Simulation summary

[r2SCAN] Y10NiSi5 in Fmm2: calculated bandgap energy = 0.00 eV